Computed values

Formula, Case, Functional, Remark, q_Bader of the reacting Ru atom at the transition state [e], q_Bader of the reacting C atom at the transition state [e], q_Bader of the reacting H atom at the transition state [e]
bare Ru(0001) surface, "reaction HfCp(NMe2)3 → C11H22HfN3* + H* (by C-H scission; HfCp(NMe2)3 = (cyclopentadienyl)tris(dimethylamido)hafnium) at a full inhibitor layer of HCOOH (bound by HCOOH → CHO2* + ½ H2; 7.6 per nm²), less one molecule per cell,, supercell area of 1.57 nm²", r²SCAN+rVV10, "an unconfirmed saddle; the inhibitors move aside, over an unknown barrier", 0.06, 0.60, -0.15